{"formula": "Rb3AuI2", "sg": "I4/mmm", "case": "(100) surface, 7.6 Å film", "xc": "r2SCAN+D4", "electron affinity [eV]": 1.80}
{"formula": "FrZnBi", "sg": "P-6m2", "case": "(11-20) slab, t_film = 11.7 Å", "xc": "r2SCAN+SOC", "electron affinity [eV]": 2.70}
{"formula": "BiSeBr (bismuth selenobromide)", "sg": "P3m1", "case": "2D sheet, 4L", "xc": "HSE06+D3", "remark": "doubtful", "electron affinity [eV]": 4.42}
{"formula": "Sn2HgS3", "sg": "I4/mmm", "case": "(100) slab, t_film = 7.9 Å", "xc": "hybrid DFT (HSE06)", "electron affinity [eV]": 3.33}
{"formula": "In2AlNAs2", "sg": "P3m1", "case": "(11-20) surface, 3.9 Å film", "xc": "r2SCAN+D3(BJ)-ATM", "electron affinity [eV]": 3.66}
{"formula": "RbRuF6 (rubidium hexafluororuthenate(V))", "sg": "R-3m", "case": "(11-20) slab, t_film = 11.7 Å", "xc": "SOGGA", "electron affinity [eV]": 6.40}
{"formula": "MgZn3S3Se", "sg": "P3m1", "case": "(11-20) slab, t_film = 9.7 Å", "xc": "DFT-PBEsol", "electron affinity [eV]": 3.55}
{"formula": "AlB5N6", "sg": "C2", "case": "(100) slab, t_film = 4.0 Å", "xc": "hybrid DFT (HSE06)", "electron affinity [eV]": 5.88}